DFT results

r2SCAN+rVV10 predicts that CsBaBi in F-43m has a mass density of 4.92 g/cm3, an E_compound − E_competing phases of 164 meV/atom and a crystal binding energy relative to isolated atoms of 2.62 eV/atom. r²SCAN predicts that CaCu4O3 in No. 2 has a mass density of 5.34 g/cm3, an E_compound − E_competing phases of 124 meV/atom and a crystal binding energy relative to isolated atoms of 4.35 eV/atom. r²SCAN gives ordered W0.875Mo0.125 in No. 229 a mass density of 18.06 g/cm3, an E_compound − E_competing phases of 8 meV/atom, a crystal binding energy relative to isolated atoms of 7.67 eV/atom and a DOS at the Fermi level of 0.38 per eV per atom. r2SCAN+rVV10 gives CuZnCoFeS4 in No. 115 a mass density of 4.34 g/cm3, an E_compound − E_competing phases of 227 meV/atom, a crystal binding energy relative to isolated atoms of 3.91 eV/atom and a DOS at the Fermi level of 0.43 per eV per atom. r²SCAN predicts that YAlSiO5 in No. 14 has a mass density of 3.76 g/cm3 and a crystal binding energy relative to isolated atoms of 6.70 eV/atom. r²SCAN gives V3BC2 in No. 63 a mass density of 5.76 g/cm3, an E_compound − E_competing phases of 46 meV/atom, a crystal binding energy relative to isolated atoms of 6.57 eV/atom and a DOS at the Fermi level of 0.46 per eV per atom. r2SCAN+U predicts that HfTiF7 in No. 38 has a mass density of 4.43 g/cm3. r2SCAN+rVV10 predicts that LiAuIn2 in No. 225 has a mass density of 9.42 g/cm3, an E_compound − E_competing phases of 76 meV/atom, a crystal binding energy relative to isolated atoms of 2.99 eV/atom and a DOS at the Fermi level of 0.25 per eV per atom. r2SCAN+rVV10 predicts that Mg2Ga2PN5 in No. 8 has a mass density of 4.37 g/cm3, an E_compound − E_competing phases of 24 meV/atom and a crystal binding energy relative to isolated atoms of 4.69 eV/atom. r2SCAN+rVV10 gives Mg2TiCN4 in Cm a mass density of 3.34 g/cm3, an E_compound − E_competing phases of 326 meV/atom and a crystal binding energy relative to isolated atoms of 5.32 eV/atom. r2SCAN+rVV10 gives Zn3NiS5 in No. 36 a mass density of 4.22 g/cm3, an E_compound − E_competing phases of 69 meV/atom and a crystal binding energy relative to isolated atoms of 3.55 eV/atom. r²SCAN predicts that FeCuGa in Cmcm has a mass density of 8.26 g/cm3, an E_compound − E_competing phases of 81 meV/atom, a crystal binding energy relative to isolated atoms of 3.84 eV/atom and a DOS at the Fermi level of 0.43 per eV per atom. r2SCAN+U gives NiCrO3 in No. 2 a mass density of 5.50 g/cm3. r²SCAN gives AuGe2BO6 in P1 a mass density of 6.53 g/cm3, an E_compound − E_competing phases of 55 meV/atom, a crystal binding energy relative to isolated atoms of 5.13 eV/atom and a DOS at the Fermi level of 0.01 per eV per atom. r2SCAN+U predicts that Y3TiO6 in C2/m has a mass density of 5.28 g/cm3 and an E_compound − E_competing phases of 37 meV/atom. r2SCAN+rVV10 gives Sn3NbTe5 in P1 a mass density of 6.55 g/cm3, an E_compound − E_competing phases of 19 meV/atom, a crystal binding energy relative to isolated atoms of 3.65 eV/atom and a DOS at the Fermi level of 0.27 per eV per atom.